Cs2Zn2BeTe4 (Ibam) by HSE -> theoretical minimum direct band gap 2.82 eV, theoretical band-gap energy (incl. SOC) 2.48 eV